Calculated properties

At the ωB97M(2)//PBE0-D3(BJ) level, the gas-phase reaction SbH2Et → SbH2 + Et shows a bond dissociation enthalpy at 298 K of 231.6 kJ/mol.
At the PBE0-D3(BJ) level, the gas-phase reaction TaF5 → TaF4 + F shows a bond dissociation enthalpy at 298 K of 565.1 kJ/mol and a reaction entropy at 298 K and 1 bar of 149 J/(mol K).
According to CCSD(T)//PBE0-D3(BJ), the gas-phase reaction MoCl5I → MoCl5 + I has a bond dissociation enthalpy at 298 K of -6.2 kJ/mol.
At the ωB97M(2)//PBE0-D3(BJ) level, the gas-phase reaction Si(OH)(OMe)3 → Si(OMe)3 + OH (remark: not checked against measurements) shows a bond dissociation enthalpy at 298 K of 576.1 kJ/mol.
At the CCSD(T)//PBE0-D3(BJ) level, the gas-phase reaction Si(NMe2)3(NEt2) → Si(NMe2)2(NEt2) + NMe2 (remark: not checked against measurements) shows a bond dissociation enthalpy at 298 K of 416.0 kJ/mol.
According to PBE0-D3(BJ), the gas-phase reaction AlMe2Cl(OH2) → AlMe2Cl + H2O (remark: this method missed its lab check) has a bond dissociation enthalpy at 298 K of 80.2 kJ/mol and a reaction entropy at 298 K and 1 bar of 136 J/(mol K).
At the PBE0-D3(BJ) level, the gas-phase reaction LaCp2Ph → LaCp2 + Ph (remark: not checked against measurements) shows a bond dissociation enthalpy at 298 K of 311.5 kJ/mol and a reaction entropy at 298 K and 1 bar of 158 J/(mol K).
At the CCSD(T)//PBE0-D3(BJ) level, the gas-phase reaction Mo(NH2)6 → Mo(NH2)5 + NH2 (remark: not checked against measurements) shows a bond dissociation enthalpy at 298 K of 160.5 kJ/mol.
At the CCSD(T)//PBE0-D3(BJ) level, the gas-phase reaction Mg(SiMe3)Cl → MgCl + SiMe3 (remark: not checked against measurements) shows a bond dissociation enthalpy at 298 K of 239.7 kJ/mol.
At the PBE0-D3(BJ) level, the gas-phase reaction WO2Me2 → WO2Me + Me shows a bond dissociation enthalpy at 298 K of 339.6 kJ/mol and a reaction entropy at 298 K and 1 bar of 165 J/(mol K).
At the r2SCAN-D4//PBE0-D3(BJ) level, the gas-phase reaction Cu(dmp) → Cu + dmp (dmp: 3-dimethylaminopropyl) (remark: not checked against measurements) shows a bond dissociation enthalpy at 298 K of 248.9 kJ/mol.
According to ωB97M(2)//PBE0-D3(BJ), the gas-phase reaction Mg(nacnac)2 → Mg(nacnac) + nacnac (nacnac: N,N'-dimethyl-2,4-pentanediiminato) (remark: not checked against measurements) has a bond dissociation enthalpy at 298 K of 459.0 kJ/mol.